Computed values

Within DFT-r2SCAN, KCl2 (C2/m) is found to have a theoretical min. direct gap of 3.029 eV.

A neutral indium interstitial (Inᵢ) in In₅Ga₂P₃Sb₄ (No. 8) (42-atom simulation cell, with respect to the elemental phases) was studied in mBEEF (remark: doubtful: it includes the strain energy of another functional's geometry), where its E_form equals 1.3 eV.

Within DFT-r2SCAN, a neutral lead-on-sulfur antisite defect (PbS) (site 3 of 3) in Pb₈S₅SeTe₂ (No. 10) (32-atom simulation cell, with respect to the elemental phases) is found to have an E_form of 3.0 eV.

Within DFT-r2SCAN, the (110) surface of CoGaGe (F-43m) (7.9 Å film) is found to have a mean nearest-neighbour distance of 2.382 Å, a film thickness measured between the outermost atomic centers of 5.914 Å and a shortest interatomic distance d_min of 2.366 Å.

Within PET-MAD-S 1.6 (machine-learned potential), YPtZnAl₂ (No. 107) is found to have a ΔHf of -0.8 eV atom⁻¹.

Within DFT-PBEsol, a neutral tin vacancy (VSn) in Ag₂CoSn₃Se₈ (No. 166) (28-atom simulation cell, with respect to the elemental phases) is found to have an E_form of 2.9 eV.

A neutral yttrium vacancy (VY) (next to 4 Se and 2 Te) in YAgSeTe (No. 35) (32-site supercell) was studied in DFT-HSE06, where its theoretical largest spacing between adjacent energy levels near the Fermi level equals 0.977 eV and its theoretical E_gap (HOMO-LUMO) equals 0.000 eV.

Within TPSS, ordered In₀.₇₅Ga₀.₂₅P (No. 221) (remark: doubtful: it includes the strain energy of another functional's geometry) is found to have a ΔHf of 0.0 eV atom⁻¹.